Within PET-OMat-S (machine-learned potential), Hf<sub>4</sub>Ta<sub>4</sub>GaSi<sub>3</sub> [#3] is found to have a polycrystalline shear modulus in the Voigt-Reuss-Hill approximation of 95.15 GPa, a polycrystalline Young's modulus (Hill) of 239.3 GPa, a maximum phonon frequency at Γ (simulation cell) of 374.8 1/cm, a ΔE<sub>mix</sub> vs. Ima2 HfTaGa and Ima2 HfTaSi of -1.240 meV/atom, a Poisson's ratio (Voigt–Reuss–Hill average) of 0.257 and a polycrystalline longitudinal elastic wave velocity v<sub>l</sub> of 4.819 km s⁻¹.
Y<sub>3</sub>ScIn<sub>4</sub> [#123] was studied in MACE-MPA-0 (machine-learned potential), where its polycrystalline shear modulus in the Voigt-Reuss-Hill approximation equals 18.07 GPa, its polycrystalline Young's modulus (Hill) equals 49.37 GPa, its C11 equals 69.56 GPa, its C12 equals 54.10 GPa, its C13 equals 59.02 GPa and its C33 equals 69.91 GPa.
Within DFT-PBEsol, Ba<sub>4</sub>Ru<sub>3</sub>O<sub>10</sub> [#64] (remark: doubtful) is found to have a polycrystalline shear modulus in the Voigt-Reuss-Hill approximation of 44.91 GPa, a polycrystalline Young's modulus (Hill) of 119.0 GPa and a Poisson's ratio (Voigt–Reuss–Hill average) of 0.325.
Within SevenNet-0 (machine-learned potential), Mg<sub>3</sub>RhPt<sub>2</sub> [#164] is found to have a polycrystalline shear modulus in the Voigt-Reuss-Hill approximation of 20.44 GPa, a polycrystalline Young's modulus (Hill) of 58.04 GPa, a C11 of 172.4 GPa, a C12 of 103.3 GPa, a C13 of 85.42 GPa and a C33 of 190.4 GPa.
Within PET-OMAD-S (machine-learned potential), Hf<sub>3</sub>TaPt<sub>4</sub>Si<sub>4</sub> [#6] is found to have a polycrystalline shear modulus in the Voigt-Reuss-Hill approximation of 91.24 GPa, a polycrystalline Young's modulus (Hill) of 237.2 GPa, a maximum phonon frequency at Γ (simulation cell) of 389.5 1/cm, a ΔE<sub>mix</sub> vs. Pnma HfPtSi and Pnma TaPtSi of -1.199 meV/atom, a Poisson's ratio (Voigt–Reuss–Hill average) of 0.300 and a polycrystalline longitudinal elastic wave velocity v<sub>l</sub> of 4.718 km s⁻¹.
Within PET-OMAD-S (machine-learned potential), ZrPtPdIn [F-43m] is found to have a polycrystalline shear modulus in the Voigt-Reuss-Hill approximation of 32.48 GPa, a polycrystalline Young's modulus (Hill) of 91.15 GPa, a C11 of 170.7 GPa, a C12 of 149.7 GPa, a C44 of 65.97 GPa and a Poisson's ratio (Voigt–Reuss–Hill average) of 0.403.
Ga2AlAsTe2S [Cm] was studied in DFT-PBEsol, where its polycrystalline shear modulus in the Voigt-Reuss-Hill approximation equals 23.69 GPa, its polycrystalline Young's modulus (Hill) equals 58.42 GPa, its maximum phonon frequency at Γ (simulation cell) equals 473.6 1/cm, its ΔE<sub>mix</sub> vs. Cm Ga<sub>2</sub>AlAsTe<sub>3</sub> and Cm Ga<sub>2</sub>AlAsS<sub>3</sub> equals -11.76 meV/atom, its Poisson's ratio (Voigt–Reuss–Hill average) equals 0.233 and its polycrystalline longitudinal elastic wave velocity v<sub>l</sub> equals 3.791 km s⁻¹.
Within DFT-r2SCAN, ordered In<sub>0.5</sub>Al<sub>0.5</sub>Sb [#156] is found to have a polycrystalline shear modulus in the Voigt-Reuss-Hill approximation of 26.72 GPa, a polycrystalline Young's modulus (Hill) of 67.87 GPa, a C11 of 87.79 GPa, a C12 of 33.72 GPa, a C13 of 23.82 GPa and a C33 of 104.8 GPa.
Within SevenNet-0 (machine-learned potential), CsRbNa<sub>2</sub>Cd<sub>2</sub>O<sub>4</sub> [#5] (remark: doubtful: the cell is unstable against strain in DFT) is found to have a polycrystalline shear modulus in the Voigt-Reuss-Hill approximation of 11.97 GPa, a polycrystalline Young's modulus (Hill) of 32.80 GPa, a Poisson's ratio (Voigt–Reuss–Hill average) of 0.370, a polycrystalline longitudinal elastic wave velocity v<sub>l</sub> of 3.497 km s⁻¹, a S-wave velocity of the polycrystalline material of 1.588 km s⁻¹ and a θ<sub>D</sub> from elastic constants of 198.5 K.
FePt<sub>4</sub>Ni<sub>3</sub> [#139] was studied in PET-OMat-S (machine-learned potential), where its polycrystalline shear modulus in the Voigt-Reuss-Hill approximation equals 90.29 GPa, its polycrystalline Young's modulus (Hill) equals 216.9 GPa, its C11 equals 208.7 GPa, its C12 equals 76.65 GPa, its C13 equals 80.85 GPa and its C33 equals 195.7 GPa.
Within PET-OMat-S (machine-learned potential), AuAg<sub>2</sub>In [#164] is found to have a polycrystalline shear modulus in the Voigt-Reuss-Hill approximation of 10.34 GPa, a polycrystalline Young's modulus (Hill) of 29.66 GPa, a C11 of 77.88 GPa, a C12 of 69.97 GPa, a C13 of 66.77 GPa and a C33 of 138.5 GPa.
IrNi<sub>3</sub> [#123] was studied in PET-OMat-S (machine-learned potential), where its polycrystalline shear modulus in the Voigt-Reuss-Hill approximation equals 100.9 GPa, its polycrystalline Young's modulus (Hill) equals 262.7 GPa, its C11 equals 367.1 GPa, its C12 equals 147.3 GPa, its C13 equals 182.9 GPa and its C33 equals 250.0 GPa.
Within PET-OMat-S (machine-learned potential), Ti2Ru5Al3 [P2/m] is found to have a polycrystalline shear modulus in the Voigt-Reuss-Hill approximation of 95.16 GPa, a polycrystalline Young's modulus (Hill) of 246.3 GPa, a Poisson's ratio (Voigt–Reuss–Hill average) of 0.294, a polycrystalline longitudinal elastic wave velocity v<sub>l</sub> of 6.351 km s⁻¹, a S-wave velocity of the polycrystalline material of 3.431 km s⁻¹ and a θ<sub>D</sub> from elastic constants of 472.9 K.
Within PET-OMat-S (machine-learned potential), Ti2In [I4/mmm] is found to have a polycrystalline shear modulus in the Voigt-Reuss-Hill approximation of 36.31 GPa, a polycrystalline Young's modulus (Hill) of 97.47 GPa, a Poisson's ratio (Voigt–Reuss–Hill average) of 0.342, a polycrystalline longitudinal elastic wave velocity v<sub>l</sub> of 4.929 km s⁻¹, a S-wave velocity of the polycrystalline material of 2.414 km s⁻¹ and a θ<sub>D</sub> from elastic constants of 304.1 K.
Within EAM (force field), Au<sub>3</sub>Cu<sub>2</sub> [#12] is found to have a polycrystalline shear modulus in the Voigt-Reuss-Hill approximation of 33.85 GPa, a polycrystalline Young's modulus (Hill) of 96.46 GPa, a Poisson's ratio (Voigt–Reuss–Hill average) of 0.425, a polycrystalline longitudinal elastic wave velocity v<sub>l</sub> of 3.971 km s⁻¹, a S-wave velocity of the polycrystalline material of 1.437 km s⁻¹ and a θ<sub>D</sub> from elastic constants of 199.1 K.
Within vdW-DF2, ordered InTe<sub>0.5</sub>Se<sub>0.5</sub> [#10] is found to have a polycrystalline shear modulus in the Voigt-Reuss-Hill approximation of 6.96 GPa, a polycrystalline Young's modulus (Hill) of 18.51 GPa, a maximum phonon frequency at Γ (simulation cell) of 182.5 1/cm and a Poisson's ratio (Voigt–Reuss–Hill average) of 0.330.
W<sub>3</sub>SeS<sub>4</sub>Te [#8] was studied in PET-OMat-S+D3(BJ) (machine-learned potential), where its polycrystalline shear modulus in the Voigt-Reuss-Hill approximation equals 34.64 GPa, its polycrystalline Young's modulus (Hill) equals 85.99 GPa, its maximum phonon frequency at Γ (simulation cell) equals 410.1 1/cm, its ΔE<sub>mix</sub> vs. Cm W<sub>3</sub>S<sub>5</sub>Te and Cm W<sub>3</sub>Se<sub>5</sub>Te equals -2.587 meV/atom and its Poisson's ratio (Voigt–Reuss–Hill average) equals 0.241.